Formula; Symmetry; Case; expt.; Method; Remark; Result
gas-phase dissociative ionization e⁻ + ScH(vinyl)2 → Sc(vinyl)2⁺ + H + 2 e⁻; -; -; -; ωB97M-V//ωB97X-D3(BJ); not checked against measurements; thermochemical onset at 0 K 8.74 eV
wurtzite cadmium(II) selenide; -; Si_{Se}; -; DD-RSH-CAM; -; "dNN(Si–Se) at q = +4 2.46 Å; Si dopant offset from the lattice site at q = +4 3.23 Å; dNN(Si–Se) at q = +2 2.39 Å; Si dopant offset from the lattice site at q = +2 1.94 Å; dNN(Si–Cd) at q = 0 2.58 Å; Si dopant offset from the lattice site at q = 0 0.06 Å"
gaseous RhBr3; -; name: rhodium tribromide; -; ωB97M-V//ωB97X-D3(BJ); a ground state's spin is unsure; "Rh(4d) character of the hole left by vertical ionisation 51 %; Br(4p) character of the hole left by vertical ionisation 48 %; rms radius of the hole orbital for vertical ionization 1.9 Å"
polar orthorhombic (Pca21) Hf0.5Zr0.5O2 with Gd on 6.25% of the cation sites, Ge on 3.12% of the cation sites and compensating vacancies on 1.56% of the O sites; -; stress-free, one quasi-random Zr15Hf14Gd2GeO63 cell, uniform polarization reversal with oxygen crossing the cation planes, through Pbcm; -; LDA; "the same calculation in r2SCAN+rVV10 missed its lab check; real films switch at far lower fields"; "intrinsic coercive field for forward switching, from the steepest slope of the energy path 20.1 MV/cm; intrinsic coercive field from the maximum slope of the switching path, backward 18.6 MV/cm"
dissociation of adsorbed CH2N into adsorbed CH2 and N on Ni(111); -; -; -; r2SCAN+rVV10//rev-vdW-DF2; not checked against measurements; reaction energy with each species adsorbed separately 0.47 eV
H-terminated 4H-SiC(000-1) with bilayer steps; -; "band of the antisymmetric deformation of SiH3 bonded to Si (2 modes per cell) at the reacting site after the step SiH2(g) + H* → SiH3* (at a surface Si atom at a step's edge; with very narrow terraces), simulation cell of 2.6 nm²"; -; rev-vdW-DF2; "not checked against measurements; the product may have lower forms"; infrared band strength per cell for out-of-plane polarisation 8.1 km/mol
germanium-I; -; S_{Ge}; Ge (Fd-3m): defect level below the conduction band = 590 meV (for S, double donor, singly ionised state D+ (+/++), substitutional), defect level below the conduction band = 280 meV (for S, double donor, neutral state D0 (0/+), substitutional); DD-RSH-CAM; "an unsure finite-size correction; spin-orbit coupling matters here, and is left out; a charge may not be stable; this method missed its lab check"; "transition level ε(+2/+1) measured from the VBM 0.09 eV; transition level ε(+2/+1) measured down from the CBM 0.62 eV; transition level ε(0/-2) measured from the VBM 0.69 eV; transition level ε(0/-2) measured down from the CBM 0.02 eV"
oxygen vacancy with incorporated nitrogen near the interface between amorphous Al2O3 and the amorphous InGaZn4O7 beneath it; -; 2.2 Å into the a-InGaZn4O7 from interface 1; -; HSE; "one site in one model; the passivant doesn't stay bonded at the defect; this method missed its lab check"; A_iso(14N) of the atom with the highest spin population, q = +4 9.3 MHz
B20 ruthenium monosilicide; -; Cl_{Si}, under the most favourable growth conditions for the dopant, Δμ_Cl = -1.47 eV and Δμ_Si = -1.32 eV relative to the elemental phases; -; r2SCAN with HSE06 band edges; "an unsure finite-size correction; not checked against measurements"; "defect formation energy of the +1 charge state for EF at the valence band edge 3.95 eV; defect formation energy of the 0 charge state for EF at the valence band edge 4.62 eV; formation energy with the Fermi level at midgap 4.32 eV"
LiPt7; Fm-3m; r2SCAN structure; -; r2SCAN+SOC + Boltzmann transport with a constant mean free path; not checked against measurements; "three-axis average of the transverse orbital MR at a field-mean free path product of 100 T nm 2.4 %; three-axis average of the transverse orbital MR at a field-mean free path product of 1000 T nm 53 %; longitudinal Lorentz-force magnetoresistance Δρ/ρ0 (three-axis mean, B × mean free path = 100 T nm) 1.5 %; longitudinal Lorentz-force magnetoresistance Δρ/ρ0 (three-axis mean, B × mean free path = 1000 T nm) 38 %"
gas-phase dissociative electron attachment e⁻ + SbMe2(NCO) → SbMe2⁻ + NCO; -; -; -; ωB97M-V//ωB97X-D3(BJ); not checked against measurements; thermochemical onset at 0 K 2.65 eV
amorphous In-Ga oxide (In:Ga = 1:5); -; metal atom (of those within 4 Å) whose 1s level changes most at an O vacancy (charge +2); -; r²SCAN; "such values missed their lab check; a learned potential made the glass; some sites include a lasting rearrangement of the glass"; "mean absolute ⁷¹Ga quadrupolar coupling constant C_Q over 6 sites where that atom is Ga 22.5 MHz; magnitude of the weakest ⁷¹Ga NMR quadrupolar coupling C_Q among 6 such Ga sites 10.5 MHz; maximum absolute ⁷¹Ga quadrupolar coupling constant C_Q among 6 sites where that atom is Ga 34.6 MHz; 1σ site-to-site scatter of the unsigned ⁷¹Ga quadrupole coupling C_Q (e²qQ/h) for 6 sites where the atom in question is Ga 8.3 MHz"
wurtzite GaN; P63mc; Ge on Ga's site, in its lowest form at each charge; -; HSE; not checked against measurements; "formation enthalpy change ΔHf of the defect (q = +1, EF = E_VBM) at -1.5% hydrostatic volumetric strain -17 meV; formation enthalpy change ΔHf of the defect (q = +1, EF = E_VBM) at +1.5% hydrostatic volumetric strain 17 meV; E_form(ε_biax = -2%) − E_form(ε_biax = 0), (001) plane, q = +1, EF = EV 33 meV; E_form(ε_biax = +2%) − E_form(ε_biax = 0), (001) plane, q = +1, EF = EV 114 meV; formation energy relative to the unstrained crystal at -1% strain under [100] uniaxial stress, charge +1, Fermi energy at the valence band edge 42 meV; formation energy relative to the unstrained crystal at +1% strain under [100] uniaxial stress, charge +1, Fermi energy at the valence band edge 32 meV"
wurtzite ZnO doped with 50% Mg on the cation sites; -; (0001) film, -2% biaxial strain, one Zn24Mg24O48 SQS, single-domain; -; r2SCAN+rVV10; this method missed its lab check; clamped-film piezoelectric coefficient d33,f along the film normal 5.25 pm/V
amorphous Al2O3 with an unpassivated surface; -; reaction Al* + 3 HCl(g) + 2 PMe3(g) → Al vacancy holding 3 H + AlCl3(PMe3)2(g) at a top Al atom (originally bonded to 3 O), cell area 1.11 nm²; -; r2SCAN+rVV10; "not checked against measurements; one patch of a glass that a learned potential made"; overall reaction energy, normalized per atom removed -4.63 eV
interstitial O in non-crystalline Ga-Zn oxide of metal ratio Ga:Zn = 2:1; -; at a site where it rests at charge 0 as a peroxide ion, with O bonded to Zn at 1.94 Å, Ga at 2.20 Å, and O bonded to Ga at 1.90 Å, Zn at 2.00 Å; -; HSE06 (relaxed in HSE06); "a learned potential made the glass; not checked against measurements, and a related check on crystals missed; one site in one model"; defect correlation energy U_eff -0.88 eV
diamond cubic elemental silicon; Fd-3m, cubic; Y_{i}, ground-state structure at each charge state q; -; r²SCAN; the spin is unsure; "transition level ε(+2/+1) measured from the VBM 0.33 eV; dε(+2/+1)/dP, referenced to the VBM -15 meV/GPa; linear pressure coefficient of E_CBM − ε(+2/+1) -2 meV/GPa"
[Si(OH)3(SiH2BH3)]⁻ + HF → [SiH3(BH3)]⁻ + SiF(OH)3 (in water); -; undissociated species, c = 1 mol/L, pure H2O as implicit solvent only; -; DLPNO-CCSD(T)/CBS//B3LYP-D4 plus ωB97M-V/SMD solvation; "ωB97M-V favors borates' fluorination far too much, to judge by measurements; the continuum hydrates HF too weakly; continuum solvation is poor at so high a charge"; free energy of reaction ΔGr (T = 25 °C) -157.0 kJ mol⁻¹
atomic H adsorbed on α-quartz SiO2(10-10) with 7.6 vicinal silanols per nm²; -; coverage of 0.76 nm⁻²; -; r2SCAN+rVV10; this method missed its lab check; "energy of adsorption, negative when adsorption is favorable -0.09 eV; adsorption energy referenced to half a gas-phase H2 molecule 2.25 eV"
baddeleyite (zirconium(IV) oxide); -; Li_{Zr}, net magnetization 1 μB (q = -2), 0 μB (q = -3); -; r²SCAN; one charge is never the lowest (negative U); "ΔQ in the one-dimensional configuration coordinate diagram (-2/-3) 2.19 amu^½ Å; peak atomic displacement for the -2/-3 charge-state pair 0.20 Å"
gaseous AlH2(OiPr)⁺; -; doublet, cation of: dihydrido(isopropoxo)aluminium; -; ωB97X-D3(BJ); -; "Hirshfeld partial charge on aluminum 0.71 e; Hirshfeld partial charge of each terminal H ligand at the Al center -0.10 e; Hirshfeld charge q(OiPr) 0.48 e; Hirshfeld spin population on the Al atom 0.02; Hirshfeld Nα − Nβ for each terminal H on the central Al 0.02; Hirshfeld spin population on the isopropoxide ligand 0.93"
zinc blende aluminum monophosphide; F-43m, cubic; Sn_{P}; -; DD-RSH-CAM; this method missed its lab check on levels; full width at half maximum of the emission band at 300 K for hole capture at charge -1 0.33 eV
gas-phase ion-pair formation e⁻ + AlH2(OSiMe3) → AlH2⁺ + OSiMe3⁻ + e⁻; -; -; -; PBE0-D3(BJ)//ωB97X-D3(BJ); not checked against measurements; thermochemical onset at 0 K 9.99 eV
gas-phase OH⁺ formation via e⁻ + BH2(OH) → BH2 + OH⁺ + 2e⁻; -; -; -; r2SCAN-D4//ωB97X-D3(BJ); not checked against measurements; thermochemical onset at 0 K 19.25 eV
Mo(111)/w-AlN(0001)/Mo(111) capacitor in short circuit; -; 8 cation layers thick, bcc Mo strained to match the film, abrupt interfaces, single domain; -; LDA on r2SCAN+rVV10 geometries; "the same calculation in HSE06 missed its lab check; an electrode reconstructed"; "conduction-band offset from the electrode Fermi level (P away from the interface) 2.43 eV; electron Schottky barrier height with polarization pointing toward the interface 2.40 eV; hole injection barrier at the electrode from which the polarization points away 1.89 eV; hole injection barrier at the electrode to which the polarization points 1.92 eV"
reaction SiH2N(C(CH3)(NCH(CH3)2))(CH(CH3)2)* → SiHN(C(CH3)(NCH(CH3)2))(CH(CH3)2)* + H* on Ni/Si-terminated NiSi(010) (axes b < a < c); -; -; -; rev-vdW-DF2; this method missed its lab check; activation energy from the adsorbed reactant 0.41 eV
hafnon (hafnium(IV) silicate); -; Al_{Si}, charge -1, atom: Hf with 8 O at 2.13 to 2.29 Å, 3.0 Å from the defect; -; HSE06 ΔSCF on r2SCAN geometries; "such values missed their lab check, which had only other elements; the frozen core may make Hf's shifts 10 to 20% too large"; Hf 4f XPS chemical shift relative to the defect-free host -0.53 eV
low-density amorphous structure of InGaZnO4 at 5.24 grams per cubic centimetre; -; "O atom (bonded to 2 In and 1 Ga; to 3 In without the defect; 3.65 Å from the defect) at interstitial H (charge -1; as a hydroxyl; nearest metals Zn at 2.5 Å, In at 2.5 Å, In at 2.6 Å, Zn at 2.6 Å and In at 3.6 Å)"; -; HSE06 on r2SCAN geometries; "such values missed their lab check; a learned potential made the glass; metals trap two of the electrons, and in HSE06 such forms are almost never as stable as charge +1; includes a lasting rearrangement of the glass; the sign means little, as η is near 1"; C_Q(¹⁷O) 4.33 MHz
Cl-terminated Si(001)-(2×1); -; reaction H(g) + Cl* → HCl(g) (abstraction by a radical) at a surface Ge atom next to Ge, surface supercell of 2.36 nm²; -; transition-state theory on HSE06-D3(BJ)//r2SCAN+rVV10; r2SCAN+rVV10 missed its lab check on barriers; "log10 of the reaction rate per free site in s⁻¹ from the gas at 1 Torr and 400 °C 5.0; log10 of the reaction rate per free site in s⁻¹ from the gas at 1 Torr and 600 °C 5.3; log10 of the reaction rate per free site in s⁻¹ from the gas at 1 Torr and 800 °C 5.5"
O at the grain boundary of a Σ13 (510)[001] symmetric tilt bicrystal of bcc Mo; -; solute in interstitial positions, 1.32 per nm² of boundary area; -; LAK + Landauer transport; "the same calculation in r2SCAN missed its lab check on pure metals' clean boundaries; may not be converged"; "additional specific resistance due to the solute 0.111 fΩ m²; areal resistance 0.736 fΩ m²; 1 − T̄ (T̄ = mean electron transmission probability) 46.7 %; area-normalised Landauer conductance, G/A 0.6348 ×10¹⁵ S/m²"
amorphous In-Zn-O with In:Zn = 1:5; -; "Zn atom (bonded to 4 O; 2.92 Å from the defect) at interstitial H (charge -1; as a hydroxyl; nearest metals Zn at 2.4 Å, Zn at 2.4 Å, Zn at 2.6 Å, Zn at 2.8 Å and Zn at 2.9 Å)"; -; HSE06 on r2SCAN geometries; "such values missed their lab check; a learned potential made the glass; it may ionize in a larger cell; metals trap two of the electrons, and in HSE06 such forms are almost never as stable as charge +1; includes a lasting rearrangement of the glass"; nuclear quadrupole coupling constant C_Q of ⁶⁷Zn -30.0 MHz
an O vacancy in amorphous In-Zn oxide (In:Zn = 2:1); -; 168-atom sample no. 4; -; DD-PBE0; "a learned potential made the glass; not checked against measurements"; long-range migration enthalpy Em from the ground-state site, q = +2 1.25 eV